r2SCAN meta-GGA predicts that a molybdenum atom occupying a zinc lattice site in ordered ZnSe<sub>0.25</sub>S<sub>0.75</sub> (#215) (an ordered alloy) has a distance from the Mo atom to its nearest neighbour, S (charge +2) of 2.34 Å, a displacement of the Mo atom from the lattice site (charge +2) of 0.03 Å, a distance from the Mo atom to its nearest neighbour, S (charge +1) of 2.39 Å, a displacement of the Mo atom from the lattice site (charge +1) of 0.19 Å, a distance from the Mo atom to its nearest neighbour, S (charge 0) of 2.43 Å and a displacement of the Mo atom from the lattice site (charge 0) of 0.28 Å.